With rVV10, we obtain for a two-dimensional (2D) nanosheet of HfZrS3Se (C2/m) (2 ML) a hole effective mass (harmonic mean over directions) of 0.238 m₀.
Calculations on Cu4ScInAl2Se8 (Amm2) with DFT (r2SCAN) yield a hole effective mass (harmonic mean over directions) of 0.396 m₀ and a ΔE_mix vs. I-42m Cu2ScAlSe4 and I-42m Cu2InAlSe4 of 0.473 meV atom⁻¹.
Calculations on Sn2PtS6 (R-3) with rev-vdW-DF2 yield a hole effective mass (harmonic mean over directions) of 0.519 m₀.
With optB88-vdW, we obtain for Na5H4F (C2/m) a hole effective mass (harmonic mean over directions) of 1.769 m₀.